beta-Si$_{3}$N$_{4}$ [P6$_{3}$/m, No. 176], P substituting for Si next to P substituting for Si, charge +1, spin 1/2, about C1 symmetry, nucleus: N with 2 P at 1.58 to 2.08 Å and 1 Si at 1.73 Å, 2.08 Å from the atom with the most spin
functional: HSE
remark: this charge is never the stable one
isotropic ¹⁴N hyperfine coupling a: 130 MHz
axial ¹⁴N hyperfine coupling b (A∥ = a + 2b): 8.41 MHz
quadrupole coupling eQVzz/h of ¹⁴N: -2.78 MHz
field-gradient asymmetry η: 0.44
net spin on the atom (in its Voronoi cell): 0.211 electrons
net s spin on the atom (in its PAW sphere): 0.042 electrons

HfO$_{2}$, polar orthorhombic phase (Pca21), (101) film at +2% biaxial strain, uniform polarization reversal through the tetragonal structure
functional: HSE06 on r²SCAN+rVV10 geometries
computed band gap (at the transition state): 6.27 eV

La_Zr–V_O pair at the 180° (100) DW in polar o-phase ZrO$_{2}$ (Pca2_1), with the tetragonal pattern kept and the polar layers in register, charge +1, defect at (0, 0, 0) and (0.25, -0.25, 0.25) of the non-polar parent's cell, 3-fold O site, one defect per 51 Å² of wall
functional: r²SCAN+rVV10
remark: not checked against measurements; the defect changes its form as the wall passes; the defect's form is only metastable; uncorrected for its images' field, which can attract the wall
size of its energy difference between the two domains: 0.466 eV

amorphous gallium zinc oxide (Ga:Zn = 2:1 in atomic ratio) with interstitial oxygen, at a site where it rests at charge 0 as a peroxide ion, with O bonded to Ga at 1.89 Å, Zn at 2.10 Å, and O bonded to Ga at 1.95 Å, Zn at 2.16 Å, Zn at 2.22 Å
functional: DD-PBE0
remark: a learned potential made the glass; not checked against measurements, and a related check on crystals missed; a single hole may be bound too weakly; one site in one model; includes a lasting rearrangement of the glass
effective correlation energy U: -0.90 eV

OH-terminated a-WO$_{3}$ (4.1 OH/nm²) as a model for tungsten native oxide, reaction Ru(acac)2(CO)2 → Ru(acac)(CO)2* + acac* (Ru(acac)2(CO)2 = bis(acetylacetonato)dicarbonylruthenium), 1.46 nm² cell, gas at 10 Pa
functional: transition-state theory on rev-vdW-DF2//r²SCAN+rVV10
remark: this method missed its lab check on sticking probabilities; one patch of a glass that a learned potential made; with estimated vibrations
log10 of the rate constant of the reaction from the adsorbed state in s⁻¹ (250 °C): -9.4

InGaZnO$_{4}$ quenched into the amorphous state at 3 K ps⁻¹, Ga atom (bonded to 4 O; 2.81 Å from the defect) at interstitial H (charge -1; as a hydroxyl; nearest metals In at 2.5 Å, Zn at 2.6 Å, In at 2.6 Å, Ga at 2.8 Å and Zn at 2.8 Å)
functional: HSE06 on r²SCAN geometries
remark: such values missed their lab check; a learned potential made the glass; it may ionize in a larger cell; metals trap two of the electrons, and in HSE06 such forms are almost never as stable as charge +1
quadrupole coupling C_Q of ⁷¹Ga: 23.1 MHz

NH$_{3}$ on Mo(110) with 6.2 preadsorbed Br atoms per nm², 1.12 nm² cell
functional: optB88-vdW//rev-vdW-DF2
remark: the same calculation in rev-vdW-DF2 missed its lab check on clean surfaces
adsorption energy (negative if bound): -1.16 eV
change in adsorption energy from the clean surface (positive if weaker): -0.04 eV

the gas-phase dissociation Mo(NtBu)2F2 → Mo(NtBu)F2 + NtBu
functional: ωB97M-V//ωB97X-D3(BJ)
remark: not checked against measurements
bond dissociation energy at 0 K: 4.34 eV

Pt (111), bare, reaction HfCl4 → HfCl3* + Cl* at a full inhibitor layer of 3-hexyne (bound by hexyne → C6H9* + ½ H2; 3.0 per nm²), less one molecule per cell,, 1.67 nm² cell
functional: r²SCAN+rVV10
reacting Hf-Cl distance at the transition state: 3.59 Å
reacting Hf-Pt distance at the transition state: 3.60 Å
reacting Cl-Pt distance at the transition state: 2.39 Å

(Ca, V) co-doped layered hexagonal AlN with 4.17% Ca and 2.08% V on the cation sites, layers held flat, stress-free, one quasi-random Al45Ca2VN48 cell
functional: r²SCAN+rVV10
remark: the same calculation in HSE06 missed its lab check
computed band gap (counting any defect levels): 0.78 eV

non-crystalline In–Ga–Zn oxide with [In]:[Ga]:[Zn] = 2:1:1, O atom (bonded to 2 In, 1 Ga and 1 Zn; 2.41 Å from the defect) at an O vacancy (charge +2; the missing O was bonded to 1 In, 1 Ga and 1 Zn; nearest metals Ga at 2.1 Å, Zn at 2.1 Å, In at 2.3 Å, In at 3.7 Å and In at 3.8 Å)
functional: LAK on r²SCAN geometries
remark: such values missed their lab check; a learned potential made the glass
quadrupole coupling C_Q of ¹⁷O: -3.37 MHz

a-SiC:H with 42 at.% H (modeled as Si$_{40}$C$_{44}$H$_{60}$), reaction Si-C + H2O → Si-OH + H-C of one molecule with one Si-C bond, at one 1.88 Å bond picked as typical, with the attacked Si bonded to 4 C, and the leaving C to 2 H and 2 Si at angles of 107°, 108° and 111° to the bond, at the transition state
functional: r²SCAN+rVV10
remark: the glass is a bond-switching model
Bader charge of the attacked Si: 2.74 e
Bader charge of the leaving C: -1.26 e
Bader charge of the molecule's O: -1.31 e
Bader charge of the transferred H: 0.40 e

reaction Ti(N(CH$_{3}$)$_{2}$)4(g) + Si$_{2}$H$_{6}$(g) → Ti(N(CH$_{3}$)$_{2}$)3(SiH$_{3}$)(g) + SiH$_{3}$N(CH$_{3}$)$_{2}$(g)
functional: ωB97X-D3(BJ)
activation entropy at 298 K and 1 bar (from separated reactants, singlet path): -229.7 J/(mol K)
zero-point contribution to the activation enthalpy (from separated reactants, singlet path): 19.1 kJ/mol

gaseous VCl3(SMe), name: trichloro(methanethiolato)vanadium
functional: ωB97M-V//ωB97X-D3(BJ)
change in the cation's energy on relaxing from the neutral's geometry: -0.20 eV
change in the anion's energy on relaxing from the neutral's geometry: -0.50 eV

single Mo atom on freestanding monolayer h-BN with a tetravacancy (one N and its three nearest neighbours missing)
functional: r²SCAN+rVV10
remark: not checked against measurements; the atom falls into the opening, which then holds it; leaving the opening costs more
barrier to pass through the sheet from where it lands: 0.00 eV

W (110), bare, reaction MoCl5 → MoCl4* + Cl* at a full inhibitor layer of 1,3-dimethylimidazol-2-ylidene (bound by IMe → C5H7N2* + ½ H2; 3.4 per nm²), 1.48 nm² cell
functional: optB88-vdW//r²SCAN+rVV10
remark: not checked against measurements; an unconfirmed saddle; the inhibitors move aside, over an unknown barrier
transition-state energy (relative to the separated reactants): -2.69 eV
activation barrier (from the adsorbed state): 0.09 eV
shift of the transition-state energy by the inhibitor (inhibited less uninhibited surface, each at its best site): 3.31 eV

interstitial N at the Σ3 (111)[1-10] symmetric tilt grain boundary in fluorite NiSi2, one solute atom per 0.88 nm²
functional: RPBE
remark: not checked against measurements
Rice-Wang change in the work of separation per solute atom (negative if embrittling) (solute at its most stable site on either fracture surface): -0.07 eV

Ru (0001), bare, reaction Hf(NMe2)4 → C8H23HfN4* + H* (by C-H scission; Hf(NMe2)4 = tetrakis(dimethylamido)hafnium) at a full inhibitor layer of trimethoxy(propyl)silane (bound by Si(nPr)(OMe)3 → SiC6H15O3* + ½ H2; 1.9 per nm²), 1.57 nm² cell
functional: r²SCAN+rVV10
Bader charge of the reacting Ru atom at the transition state: 0.05 e
Bader charge of the reacting C atom at the transition state: 0.31 e
Bader charge of the reacting H atom at the transition state: -0.10 e

Pca2_1 Hf$_{0.5}$Zr$_{0.5}$O$_{2}$ (011) slab in vacuum (8 cation layers), polar axis c, Hf and Zr in alternate planes, 1×2 cell, with 3 × (OH⁻ added on the positive face and H⁺ added on the negative face) per 75 Å² cell
functional: r²SCAN+rVV10
remark: not checked against measurements; includes the effect of the field from its faces' net charge; it may have no barrier to the lower form; only metastable
excess stress per face along the cell's 5.25 Å edge (positive if tensile): -1.07 N/m
excess stress per face perpendicular to the cell's 5.25 Å edge (positive if tensile): 2.16 N/m
magnitude of the shear excess stress per face along the cell's 5.25 Å edge: 0.36 N/m

Ni$_{2}$Si [Pnma, No. 62], C$_{\mathrm{i}}$ migration, at the highest saddle for diffusion along [010], C next to 3 Si and 4 Ni
functional: r²SCAN
Bader charge of C: -1.64 e
Bader volume of C: 9.6 Å³

aqueous-phase conversion of [Ru(OH)$_{2}$(H$_{2}$O)$_{4}$]⁺ to [Ru(OH)$_{3}$(H$_{2}$O)$_{3}$] with release of H⁺
functional: ωB97M-V/SMD//B3LYP-D4 with no outer waters and a literature proton hydration energy
remark: this method missed its lab check; the method's mean absolute error on like measurements is 4.1 log units
pKa at 25 °C: 6.6
standard Gibbs energy of reaction at 25 °C: 37.8 kJ/mol

reaction Rh(C2H4)2Cp(g) + 20 O3(g) → Rh(s) + 9 CO2(g) + 9/2 H2(g) + 20 O2(g) + 2 H2O(g)
functional: r²SCAN+rVV10//rev-vdW-DF2
remark: this method missed its lab check, putting depositions too far uphill
electronic reaction energy: -76.37 eV
reaction free energy with each gas at 1 bar (200 °C): -86.21 eV
reaction free energy with each gas at 1 bar (300 °C): -88.18 eV
reaction free energy with each gas at 1 bar (400 °C): -90.12 eV

gas-phase ligand-exchange reaction MoF$_{6}$ + Al(C$_{2}$H$_{5}$)$_{3}$ → Mo(C$_{2}$H$_{5}$)F$_{5}$ + Al(C$_{2}$H$_{5}$)$_{2}$F
functional: CCSD(T)//ωB97X-D3(BJ)
remark: not checked against measurements
reaction enthalpy at 298 K: -117.3 kJ/mol

isolated neutral H–Ne atom pair, lowest electronic state found, spin-unrestricted
functional: scalar-relativistic r²SCAN
net number of unpaired spins (2 Å apart): 1
net number of unpaired spins (2.2 Å apart): 1
net number of unpaired spins (2.4 Å apart): 1